DFT results

[CHGNet 0.3.0 (machine-learned potential)] NbNi2 (P63/mmc), -1% biaxial strain in the (0001) plane: E_strained − E_unstrained = 1.392 meV per atom, avg. in-plane stress (+ = tension) = -1.576 GPa
[DFT-PBEsol] Al2BAs3 (Imm2), +2.25% shear strain between [001] and [100]: E_strained − E_unstrained = 1.984 meV per atom, shear stress = 1.445 GPa
[MACE-MPA-0 (machine-learned potential)] Mg2CdZn4O7 (R3m), -3% uniaxial strain along [0001]: E_strained − E_unstrained = 6.315 meV per atom, uniaxial tensile stress (negative in compression) = -5.091 GPa
[SevenNet-l3i5 (machine-learned potential)] PtNi7 (P-6m2), -2.4% biaxial strain in the (0001) plane: E_strained − E_unstrained = 16.69 meV per atom, avg. in-plane stress (+ = tension) = -10.52 GPa
[MEAM (force field)] V (Im-3m), -1% biaxial strain in the (111) plane: E_strained − E_unstrained = 1.755 meV per atom, avg. in-plane stress (+ = tension) = -2.033 GPa
[Stillinger-Weber (force field)] Zn3STe2 (P3m1), +0.5% uniaxial strain along [1-100]: E_strained − E_unstrained = 0.202 meV per atom, uniaxial tensile stress (negative in compression) = 0.496 GPa
[SG4] CuHg2AlSe4 (Cm), -1% uniaxial strain along [001]: E_strained − E_unstrained = 0.371 meV per atom, uniaxial tensile stress (negative in compression) = -0.448 GPa
[rigid-ion Morse (force field)] hexagonal Gd2O3 (P-3m1), +5.4% shear strain between [11-20] and [1-100]: E_strained − E_unstrained = 3.156 meV per atom, shear stress = 1.270 GPa
[CHGNet 0.3.0 (machine-learned potential)] La2Ir3NiP4 (P-4m2), +1.2% shear strain between [110] and [001]: E_strained − E_unstrained = -0.069 meV per atom, shear stress = 0.212 GPa
[PET-OMat-S (machine-learned potential)] GdTe2 (P4/nmm), -1% uniaxial strain along [001]: E_strained − E_unstrained = 0.725 meV per atom, uniaxial tensile stress (negative in compression) = -0.790 GPa
[DFT-r2SCAN] alpha-SrSiO3, +1.2% uniaxial strain along [010]: E_strained − E_unstrained = 0.461 meV per atom, uniaxial tensile stress (negative in compression) = 0.994 GPa
[PET-MAD-S 1.6 (machine-learned potential)] V8CrMo3 (C2/m), +1.5% biaxial strain in the (100) plane: E_strained − E_unstrained = 4.728 meV per atom, avg. in-plane stress (+ = tension) = 3.573 GPa
[MACE-MPA-0 (machine-learned potential)] AlSe, sheet, +1% biaxial strain in its plane: E_strained − E_unstrained = 1.503 meV per atom, average in-plane stress (tensile positive) = 0.766 N/m
[r2SCAN+D3(BJ)] InBi4Se7 (P-3m1), -2% biaxial strain in the (0001) plane: E_strained − E_unstrained = 4.068 meV per atom, avg. in-plane stress (+ = tension) = -1.375 GPa
[MACE-MPA-0 (machine-learned potential)] LuCoGa5 (P4/mmm), +1.6% uniaxial strain along [110], other dimensions held: E_strained − E_unstrained = 1.956 meV per atom, uniaxial tensile stress (negative in compression) = 2.276 GPa
[MACE-MPA-0 (machine-learned potential)] HT-TiPtGe, +4.5% shear strain between [001] and [100]: E_strained − E_unstrained = 8.063 meV per atom, shear stress = 3.569 GPa
[GFN1-xTB (tight binding)] ordered In0.4Ga0.6P0.8As0.2 (Cm), +1% uniaxial strain along [100]: E_strained − E_unstrained = 0.759 meV per atom, uniaxial tensile stress (negative in compression) = 1.026 GPa
[DFT-r2SCAN] Cu2GeSe3 (Cmc21), -1.5% biaxial strain in the (010) plane, other dimensions held: E_strained − E_unstrained = 5.391 meV per atom, avg. in-plane stress (+ = tension) = -2.571 GPa
[DFT-r2SCAN] ordered In0.6Al0.4Sb0.6As0.4 (Cm), -1% biaxial strain in the (001) plane: E_strained − E_unstrained = 1.788 meV per atom, avg. in-plane stress (+ = tension) = -0.963 GPa
[DFT-PBEsol] Hg2Zn3Te5 (I-4m2), +3% biaxial strain in the (001) plane: E_strained − E_unstrained = 8.084 meV per atom, avg. in-plane stress (+ = tension) = 1.410 GPa
[N12] ordered Ga0.75Al0.25As0.75Sb0.25 (R3m), -1.2% biaxial strain in the (0001) plane: E_strained − E_unstrained = 4.083 meV per atom, avg. in-plane stress (+ = tension) = -1.893 GPa
[EAM (force field)] Ti4W5 (P-3m1), -2% biaxial strain in the (10-10) plane: E_strained − E_unstrained = 16.89 meV per atom, avg. in-plane stress (+ = tension) = -8.327 GPa
[DFT-r2SCAN] ordered Ge0.9Sn0.1 (I-4), -1.6% biaxial strain in the (001) plane: E_strained − E_unstrained = 5.410 meV per atom, avg. in-plane stress (+ = tension) = -2.182 GPa
[PET-OMat-S (machine-learned potential)] CoAg2Cu2 (I4/mmm), +1% biaxial strain in the (001) plane: E_strained − E_unstrained = 0.605 meV per atom, avg. in-plane stress (+ = tension) = 0.669 GPa
[PET-OMAD-S (machine-learned potential)] CdAs2 (I4122), -1.6% biaxial strain in the (100) plane: E_strained − E_unstrained = 1.860 meV per atom, avg. in-plane stress (+ = tension) = -0.738 GPa
[DFT (LDA)] SnBr2 (Pnma), +1.5% uniaxial strain along [001]: E_strained − E_unstrained = 0.198 meV per atom, uniaxial tensile stress (negative in compression) = 0.122 GPa
[DFT-PBEsol] In5P2Bi2Sb (C2), +1.5% biaxial strain in the (001) plane: E_strained − E_unstrained = 2.604 meV per atom, avg. in-plane stress (+ = tension) = 1.036 GPa
[GFN1-xTB (tight binding)] B4P3As (P3m1), +1.2% shear strain between [11-20] and [1-100]: E_strained − E_unstrained = 0.783 meV per atom, shear stress = 1.706 GPa
[DFT-r2SCAN] Mg3BN3 (P4/mmm), +1.5% uniaxial strain along [001], other dimensions held: E_strained − E_unstrained = 1.962 meV per atom, uniaxial tensile stress (negative in compression) = 4.185 GPa
[PET-OMat-S (machine-learned potential)] Mo2Ag3Co3 (Amm2), +1.5% uniaxial strain along [010]: E_strained − E_unstrained = 1.325 meV per atom, uniaxial tensile stress (negative in compression) = 1.778 GPa
[MACE-MPA-0 (machine-learned potential)] Ru3PtNiAl5 (P4mm), +4.5% shear strain between [001] and [100]: E_strained − E_unstrained = 8.477 meV per atom, shear stress = 4.479 GPa
[PET-OMAD-S (machine-learned potential)] ordered In0.2Ga0.8P0.4As0.6 (Imm2), -1.5% biaxial strain in the (001) plane: E_strained − E_unstrained = 3.278 meV per atom, avg. in-plane stress (+ = tension) = -1.564 GPa